DFT results

crystal	space group	functional	result	measured
rhombohedral Cs$_{4}$NdPm$_{3}$Se$_{8}$	R-3m, No. 166	r²SCAN+rVV10	electron eff. mass (ab plane) 0.45 m0; m$_{e}$* along c 0.61 m0	-
tetragonal Rb$_{2}$AgLuF$_{6}$	I4/m, No. 87	r2SCAN	electron eff. mass (ab plane) 0.54 m0; m$_{e}$* along c 0.56 m0	-
monoclinic BiMoO$_{4}$Cl	C2/m, No. 12	r2SCAN	electron effective mass at 9° from the c axis 1.1 m0; m$_{e}$* along b 1.4 m0; electron effective mass at 9° from the normal to the bc plane 6.2 m0	-
monoclinic Gd$_{2}$Sc$_{2}$BI$_{5}$	C2/m, No. 12	r²SCAN+rVV10	m$_{e}$* along b 0.96 m0; m$_{e}$* along c 3.1 m0; electron effective mass m* parallel to the reciprocal axis a* 7.0 m0	-
triclinic C$_{26}$H$_{24}$CoN$_{2}$O$_{12}$	P-1, No. 2	r²SCAN+rVV10	electron effective mass at 5° from [1−1−1] 3.1 m0; conduction-band effective mass at 23° from the a axis 23 m0	-
trigonal Cs$_{3}$Pr(PO$_{4}$)$_{2}$	P-3m1, No. 164	r2SCAN	electron eff. mass (ab plane) 0.80 m0; m$_{e}$* along c 0.72 m0	-
monoclinic IrAsP	P2$_{1}$, No. 4	r2SCAN	electron effective mass at 4° from the normal to the bc plane 0.69 m0; m$_{e}$* along b 1.3 m0; electron effective mass at 4° from the c axis 1.4 m0	-
monoclinic RbPdRu$_{2}$O$_{8}$	C2/m, No. 12	r2SCAN	electron effective mass along a 1.1 m0; m$_{e}$* along b 1.9 m0	-
monoclinic Rb$_{5}$N$_{2}$I$_{4}$	P2/m, No. 10	r²SCAN+rVV10	m$_{e}$* along b 1.8 m0; electron effective mass at 9° from the c axis 9.6 m0; electron effective mass at 9° from the normal to the bc plane 45 m0	-
CoVSe3	Ama2	r²SCAN+rVV10	m$_{e}$* along c 2.0 m0; electron effective mass along a 2.1 m0	-
triclinic AgTi$_{4}$(PO$_{4}$)$_{6}$	P-1, No. 2	r2SCAN	electron effective mass at 13° from the c axis 1.4 m0; conduction-band effective mass at 15° from the a axis 4.8 m0; conduction-band effective mass along the ac-plane normal 38 m0	-
N-niobium(V) oxide	C2/m, No. 12	r2SCAN	m$_{e}$* along b 0.41 m0; electron effective mass at 17° from the c axis 1.0 m0; electron effective mass at 17° from the normal to the bc plane 1.6 m0	Nb2O5 (phase not stated): electron mass = 3 m_e (density-of-states)
monoclinic Bi$_{14}$O$_{16}$(SeO$_{4}$)$_{5}$	C2, No. 5	r2SCAN	m$_{e}$* along b 0.51 m0; effective electron mass at 27° to the ab-plane normal 1.3 m0; electron effective mass at 14° from [10−1] 2.2 m0	-
monoclinic Rb$_{2}$KTmF$_{6}$	C2/m, No. 12	r2SCAN	electron effective mass at 3° from the normal to the bc plane 0.52 m0; m$_{e}$* along b 0.54 m0; electron effective mass at 3° from the c axis 0.56 m0	-
BiAl2Te4	I4/m, No. 87	r²SCAN+rVV10	electron eff. mass (ab plane) 0.95 m0; m$_{e}$* along c 1.1 m0	-
rhombohedral hafnium diselenide	R-3m, No. 166	r²SCAN+rVV10	electron eff. mass (ab plane) 0.34 m0; m$_{e}$* along c 0.85 m0	-